theta-alumina, nitrogen-for-oxygen substitution, O site in a shell of 3 Al, mean radius 1.79 Å, charge states +1 and 0 with net moments of 0 μB and 1 μB respectively; DD-r2SCAN (remark: a lower electronic state was found; such barriers missed their lab check, and real ones can be far lower); classical barrier for hole capture at charge state 0 (configuration-coordinate diagram) 0.01 eV
TS for the gas-phase reaction WOF4 + (CH3)3CNH2 → WO((CH3)3CNH)F3 + HF, a protolysis, reaction path with 2S+1 = 1; ωB97X-D3(BJ); length of the breaking W–F bond 2.60 angstrom; MBO of the breaking W–F bond 0.15; length of the breaking H–N bond 2.19 angstrom; MBO of the breaking H–N bond 0.04; length of the forming W–N bond 1.96 angstrom; Mayer bond order (MBO) of the W–N bond being formed 1.09
bixbyite In2O3 (Ia-3), interstitial Fe, charge +3, 5 unpaired electrons; PBEsol (partly with r2SCAN force constants) + T-matrix (remark: not checked against measurements; the defect's scattering is probably a little low; a charged defect's resonance can depend on the cell's size; leaves out scattering by the defect's spin or reorientation; rough, as an atom is too loosely held to be harmonic); lowest phonon scattering resonance frequency (sharp or broad) from phase-shift analysis 0.97 THz
fluorite calcium fluoride, oxygen-for-fluorine substitution adjacent to a vacant fluorine site, charge +1, C2v symmetry, local vibrational mode: the only one; RPBE at r2SCAN's lattice (remark: may lie within the host's longitudinal optical band); harmonic wavenumber ν̃ 455 cm^-1
α-cristobalite SiO2(101) with 4.9 F per nm², then modified (O replaced by 2 F: 3.7 per nm²), recoil ejection of SiF3 from the surface, center-of-mass impulse on SiF3 along the outward normal, with its Si atom 1.02 Å below the highest atom and 1 Si-O bond to the substrate, cell area 1.63 nm², T = 0 K; PBEsol on r2SCAN geometries (remark: not checked against measurements); frozen-geometry removal energy E_rem of neutral SiF3 6.42 eV
hexagonal lanthanum oxide (P-3m1), hafnium-for-lanthanum substitution adjacent to a nitrogen-for-oxygen substitution, charge +1, spin 1/2, on the O site with 6 La at a mean 2.73 Å, about C1 symmetry, nucleus: La with 6 O at 2.35 to 2.75 Å and 1 N at 2.82 Å, 2.82 Å from the atom with the most spin; HSE06 (remark: this charge is never the stable one); Voronoi spin population of the atom 0.013 electrons; s-orbital spin population in the atom's PAW sphere 0.001 electrons; PAW-sphere p spin population of the atom 0.005 electrons; d-orbital spin population in the atom's PAW sphere 0.001 electrons; f-orbital spin population in the atom's PAW sphere 0.003 electrons
amorphous In-Ga-Zn oxide (In:Ga:Zn = 10:1:1), O atom (bonded to 3 In and 1 Ga; to 2 In and 1 Ga without the defect; 2.65 Å from the defect) at interstitial H (charge -1; as a hydroxyl; nearest metals Ga at 2.4 Å, In at 2.6 Å, In at 2.7 Å, In at 2.7 Å and In at 3.2 Å); r2SCAN (remark: such values missed their lab check; a learned potential made the glass; metals trap two of the electrons, and in HSE06 such forms are almost never as stable as charge +1; includes a lasting rearrangement of the glass); ¹⁷O quadrupole coupling C_Q (eQV_zz/h) 2.98 MHz; asymmetry parameter η of the electric field gradient tensor 0.40
a-In-Zn-O (cation ratio In:Zn = 1:1), Zn atom (bonded to 3 O; to 4 O without the defect; 1.97 Å from the defect) at an O vacancy with one H 2.3 Å away (charge -1; as H on metal; the missing O was bonded to 1 In and 3 Zn; the metals nearest to the vacant site are In at 1.9 Å, Zn at 2.0 Å, Zn at 2.2 Å, Zn at 2.2 Å and In at 3.0 Å); r2SCAN (remark: such values missed their lab check; a learned potential made the glass; it may ionize in a larger cell; metals trap two of the electrons, and in HSE06 such forms are almost never as stable as charge +1); C_Q(⁶⁷Zn) -13.2 MHz; asymmetry parameter η of the electric field gradient tensor 0.82
wurtzite gallium nitride (P63mc), iron-for-gallium substitution adjacent to a silicon-for-gallium substitution, charge-state-specific ground-state geometry; DD-r2SCAN (remark: not checked against measurements); defect relaxation volume for q = 0 -2.5 Å³; dE_f/dε for biaxial strain in the (001) plane, tension positive, q = 0 36 meV/%; lowest slope of formation energy vs. tensile strain among defect orientations, uniaxial stress along [100], charge 0 -5 meV/%; dE_f/dε for uniaxial stress ∥ [100] (ε > 0 in tension, q = 0, max. over orientations) 26 meV/%
bare monoclinic HfO2(001), C atom (bonded to 3 H and Si; one of 3 alike) of intact adsorbed SiMe3Cl, coverage 0.95 per nm²; HSE06 ΔSCF on r2SCAN+rVV10 geometries (remark: not checked against measurements; the surface is metastable, as it has a lower form; at best metastable, as a reacted form is lower; a bond of the surface opens); C 1s core-electron binding energy shift (ΔCEBE) from the C site with 3 H and one Si as bonded neighbours in an isolated SiMe3Cl molecule 0.25 eV
N on O's site with added H near the interface of amorphous Al2O3 on amorphous InGaZnO4, 0.2 Å into the amorphous InGaZnO4 from interface 1; HISS (remark: one site in one model; includes a wider rearrangement of the stack; its depth differs with its charge; the passivant doesn't stay bonded at the defect; an unsure charge correction; not checked against measurements); H binding energy with EF at the valence band edge of a-InGaZnO4 (free-atom reference, positive = bound) 5.85 eV; energy required to remove the H atom to a free atom, with the Fermi level at midgap of amorphous InGaZnO4 4.07 eV
PbF2 (bulk) (Fm-3m), etch reaction PbF2(s) + TMEDA(g) → PbF2(TMEDA)(g) (TMEDA = tetramethylethylenediamine); HSE06-D3(BJ)//r2SCAN+rVV10 (remark: only r2SCAN+rVV10 has a lab check's verdict); net reaction energy per atom removed 1.11 eV
the reaction cyclo[CH(CH3)CH2N(CH3)2SiHO]* → SiHOCH(CH2N(CH3)2)(CH3)* on Ni(111); harmonic transition-state theory on r2SCAN+rVV10//rev-vdW-DF2 (remark: the same calculation in rev-vdW-DF2 missed its lab check on barriers; only an estimate, as no saddle converged); base-10 logarithm of the forward reaction rate constant in s⁻¹ at 200 °C 8.9; base-10 logarithm of the forward reaction rate constant in s⁻¹ at 300 °C 9.6; base-10 logarithm of the forward reaction rate constant in s⁻¹ at 400 °C 10.1; decadic logarithm of the backward rate coefficient in s⁻¹ at 300 °C 11.3
2H-MoSe2 (space group P63/mmc) with Ti replacing 4.17% of the Mo atoms (6.7×10²⁰ cm⁻³), layered bulk, neutral dopants in a periodic supercell, undoped r2SCAN+rVV10 lattice parameters, without SOC; LAK on r2SCAN+rVV10 geometries (remark: not checked against measurements); shift caused by doping in the lowest of the levels split from the top of the valence band -0.516 eV; SW of the lowest VBM sublevel 12 %; energy shift upon doping of the second-lowest component of the split valence band maximum 0.139 eV; spectral weight of the second-lowest VBM-derived level 86 %
gas-phase dissociative ionization e⁻ + SbMe2(NEt2) → SbMe(NEt2) + CH3⁺ + 2 e⁻; B2GP-PLYP-D3(BJ)//ωB97X-D3(BJ) (remark: not checked against measurements); 0 K thermochemical threshold energy 12.13 eV
oxygen interstitial in low-density a-InGaZnO4 with a density of 4.75 g cm⁻³, EF at the CBM, referenced to ½O2; HSE06 (remark: a learned potential made the glass; not checked against measurements, and a related check on crystals missed); formation energy standard deviation among defect sites, charge -2 0.36 eV
the reaction NiCp(NO)* → Ni(cyclo[CCHCHCHCH])(NO)* + H* on Si-terminated NiSi2(111) precovered with 5.2 I per nm², 1.15 nm² cell; rev-vdW-DF2; C-H separation at the saddle point for the dissociating bond 1.59 angstrom; abs(ν_imag) at the TS, rigid slab 1086 cm^-1; net adsorbate charge at the transition state from Bader analysis -1.10 e; zero-point vibrational energy correction to the forward reaction barrier -0.20 eV
Al4Sb3As (P-43m), interstitial N, an ordered alloy; DD-RSH-CAM (remark: a lower state may be missing; spin-orbit coupling matters here, and is left out; this method missed its lab check); E(+1/0) - E_VBM 0.26 eV; E_CBM - E(+1/0) 1.21 eV; E(0/-1) - E_VBM 0.93 eV; E_CBM - E(0/-1) 0.54 eV; E(-1/-3) - E_VBM 1.05 eV; E_CBM - E(-1/-3) 0.42 eV
individual Bi adatom at the Hf(0001) B-step with triangular microfacets; transition-state theory on r2SCAN+rVV10 with PBEsol's prefactor (remark: this method missed its lab check on barriers; the slab's magnetism may be an artefact); hop frequency per pathway on the terrace at 25 °C 1.3e+10 s⁻¹; hop frequency per pathway on the terrace at 100 °C 3.2e+10 s⁻¹
periclase (magnesium oxide), lithium-for-magnesium substitution adjacent to a scandium-for-magnesium substitution, charge +1, spin 1/2, about Cs symmetry, nucleus: O with 6 Mg at 2.08 to 2.13 Å, 2.94 Å from the atom with the most spin, mean of 2 alike; HSE06 (remark: HSE06, which gave the structure, may spread the hole too far); ¹⁷O principal hyperfine coupling constant (smallest in magnitude) 3.72 MHz; ¹⁷O principal hyperfine coupling constant (middle by magnitude) 3.76 MHz; ¹⁷O principal hyperfine coupling constant (largest in magnitude) -11.9 MHz; core contribution to the ¹⁷O Fermi contact term 4.21 MHz
amorphous mixed oxide of indium, gallium and zinc in the atomic proportions 3:1:2, In atom (bonded to 6 O; 3.20 Å from the defect) at an O vacancy holding one H (charge -1; as H on metal; the missing O was bonded to 1 In, 1 Ga and 2 Zn; nearest metals Ga at 2.0 Å, Zn at 2.1 Å, Zn at 2.1 Å, In at 2.5 Å and Ga at 3.3 Å); r2SCAN (remark: such values missed their lab check, which had only other elements; a learned potential made the glass; it may ionize in a larger cell; metals trap two of the electrons, and in HSE06 such forms are almost never as stable as charge +1); C_Q(¹¹⁵In) 288 MHz; asymmetry parameter η of the electric field gradient tensor 0.29
near-surface N migration away from the bulk at stepped Mo(321), nitrogen overlayer of 5.4 atoms/nm² (3 per cell), most loosely bound atom migrating from its most stable interstitial site in the top 2.15 Å to its most stable adsorption site, others left adsorbed; rev-vdW-DF2 (remark: not checked against measurements; a whole plane shifted sideways, so it may depend on the slab's size; the highest saddle may be that of a move along the surface; the saddle leads to a state with another adatom moved; not the effective barrier, as the route passes a lower minimum that would trap the atom); energy of the saddle point relative to the starting site, without zero-point energy 0.65 eV
α-TeO2 (P41212), Li on Te's site; DD-RSH-CAM (remark: this charge state isn't settled); nearest-neighbour Li–O distance, charge state -1 1.85 angstrom; distance of the Li atom from the lattice site, charge -1 0.34 angstrom; nearest-neighbour Li–O distance, charge state -3 1.87 angstrom; distance of the Li atom from the lattice site, charge -3 0.31 angstrom
wurtzite aluminum nitride, oxygen-for-nitrogen substitution adjacent to a titanium-for-aluminum substitution, charge-state-specific ground-state geometry; DD-r2SCAN (remark: not checked against measurements); E(0/-1) - E_VBM 5.87 eV; pressure dependence of the (0/-1) level above EV, d(ET − EV)/dP 12 meV/GPa; pressure coefficient of the energy separation from the (0/-1) level up to the CBM 32 meV/GPa
tantalum diboride (P6/mmm), one excess Mo atom, on a B site, having kicked out the B atom; r2SCAN; local magnetic moment on Mo 0 Bohr magnetons; defect relaxation volume 27.9 Å³; nearest Mo–B separation 2.01 angstrom
rhodium (210) (Fm-3m), unreconstructed (110) vicinal; PBEsol (remark: not checked against measurements); surface energy σ 3.04 J/m2
I/Ru(0001) with 7.9 I atoms nm⁻² adsorbed on the originally clean surface, simulation cell with a 0.76 nm² cross-section parallel to the surface; r2SCAN+rVV10; number of broken back bonds per cell 0
the reaction SiHCl3* → SiHCl2* + Cl* on Si-terminated PtSi(011) (axes b < a < c) precovered with 15.8 Si per nm², 1.58 nm² cell; harmonic transition-state theory on rev-vdW-DF2 (remark: this method missed its lab check on clean surfaces' barriers; the search may have missed a lower arrangement of the layer; the saddle is mainly another motion than the bond's breaking); base-10 logarithm of the forward reaction rate constant in s⁻¹ at 200 °C 7.2; base-10 logarithm of the forward reaction rate constant in s⁻¹ at 300 °C 8.1; base-10 logarithm of the forward reaction rate constant in s⁻¹ at 400 °C 8.7; common logarithm of the reaction probability per molecule striking the surface from the gas at 300 °C -4.3
bare TiN (100) substrate, surface Ti atom (bonded to 5 N, and to N of the adsorbate; 0.2 Å above the adsorbate-free surface's top heavy atom) beside the adsorbed product of the step SiH3(NiPr2) → SiH3* + NiPr2*, coverage = 0.86/nm2; r2SCAN ΔSCF on r2SCAN+rVV10 geometries (remark: its lab check passed, but had no case like this; the product may have lower forms); ΔBE(Ti 2p3/2) vs. the substrate peak 0.60 eV; Ti 2p3/2 CLS in the initial-state approximation, relative to the substrate peak 0.56 eV; relaxation contribution to the Ti 2p3/2 chemical shift with respect to the substrate peak 0.04 eV
Si(001)-2×1 with adsorbed H on all spectator sites, band of the Si-Si stretch of SiH3 bonded to Si (mixed with the motion of the slab's own bonds; one mode per cell) at the reacting site after the step SiH3CH3(g) → SiH3* + CH3* (at the two atoms of one dimer (bare Si and bare Si)), cell covering 2.4 square nanometres; rev-vdW-DF2 (remark: not checked against measurements; the product may have lower forms); infrared intensity per cell for polarization perpendicular to the surface 0.3 km/mol
amorphous mixed oxide of indium, gallium and zinc in the atomic proportions 1:3:6, Zn atom (bonded to 4 O; 2.39 Å from the defect) at interstitial H (charge +1; as a hydroxyl; nearest metals Zn at 2.4 Å, Zn at 2.4 Å, Zn at 2.6 Å, Ga at 2.8 Å and Zn at 2.8 Å); r2SCAN (remark: such values missed their lab check; a learned potential made the glass; includes a lasting rearrangement of the glass); C_Q(⁶⁷Zn) -28.1 MHz; asymmetry parameter η of the electric field gradient tensor 0.50
HF attack on the germanium model cluster Ge(GeH3)(OH)F-GeH3 with Ge–Ge bond rupture in aqueous solution, plus 3 explicit H2O, etchant conc. 1 M, proceeding associatively; ωB97M-V/SMD//B3LYP-D4 (remark: this method missed its lab check; ωB97M-V's barriers for Ge and SiGe are far above those from measured etch rates); Gibbs energy of activation at 25 °C taken as the largest increase from the reactants or any preceding minimum 138.6 kJ mol⁻¹; decadic logarithm of the Eyring–Polanyi rate per bond in s⁻¹ at 25 °C with etchant at 1 mol dm⁻³ -11.5; log10 of the bimolecular Eyring rate constant per bond (L mol⁻¹ s⁻¹, 25 °C, dilute limit) -11.5